Computed values

compound, space group, system, method, remark, result
Ni2CuGa, P4/mmm, shear strain of +4.5% between the [110] and [001] directions, GGA-PBEsol, doubtful, average Fermi velocity 3.799 10⁵ m/s
NiAs-type scandium monotelluride, -, [11-20] axis strained uniaxially by +1.5%, GGA-PBEsol, doubtful, average Fermi velocity 3.052 10⁵ m/s
YNiRh, P-6m2, -, BEEF-vdW, -, average Fermi velocity 1.815 10⁵ m/s; Voigt–Reuss–Hill shear modulus 40.18 GPa; aggregate Young's modulus Y (VRH) 107.4 GPa; elastic constant C11 199.4 GPa; elastic constant C12 126.7 GPa; elastic constant C13 65.56 GPa
AuZn, P-6m2, fixed AuAl cell, r²SCAN+rVV10, doubtful, average Fermi velocity 10.03 10⁵ m/s
Ti2MoNi, P4/mmm, -, r²SCAN, doubtful, average Fermi velocity 2.936 10⁵ m/s
Au2AgAl, P4/mmm, -, r²SCAN, doubtful, average Fermi velocity 10.19 10⁵ m/s
InSb (indium antimonide), I41/amd, -, r²SCAN, doubtful, average Fermi velocity 11.13 10⁵ m/s
CaTiPd2, P4/mmm, on the lattice of CaTiNi2, HSE, doubtful, average Fermi velocity 4.163 10⁵ m/s